Simulation summary

formula, symmetry, functional, vacuum work function [eV]
Pd5TlAs(112) slab, "P4/mmm, #123", r2SCAN meta-GGA, 4.7